First-principles data

LDA+U gives Y2Pd6In [P-3m1] a computed band gap E_g of 0.00 eV. rMS-RPBEl predicts that the (10-10) surface of PbSnSSe [R-3m] (6.0 Å film) has an ionisation energy of 4.72 eV. AM05 predicts that Br substituting for I in Na2ScO6I [R-3] (1 in 4) (remark: doubtful: it includes the strain energy of another functional's geometry) has an energy of substitution of 3.44 eV. DFT-LDA predicts that a nanosheet of In8Te2Se3S3 [#8] (2 layers thick) has an effective mass of electrons of 0.17 m_0. PBEsol+DMFT gives LaRhSiN [#129] a largest long-lived d-shell local moment in the paramagnetic state of 0.045 μB, a highest instantaneous on-site magnetic moment of the d electrons of 1.161 μB and a quasiparticle mass enhancement 1/Z of 1.021. HSE06 hybrid DFT predicts that the CaBi2F8(1 0 0) surface [#139] (8.4 Å thick layer) has a specific surface energy of 0.27 J m-2. HSE06 hybrid DFT gives V8Ga2C3N3 [#164] a second-order elastic constant C33 of 412.0 GPa, a second-order elastic constant C44 of 159.0 GPa and a Poisson's ratio (Voigt–Reuss–Hill average) of 0.252. r2SCAN meta-GGA gives the V8AlGe2(1 0 0) surface [#12] (10.8 Å thick layer) a specific surface energy of 2.22 J m-2.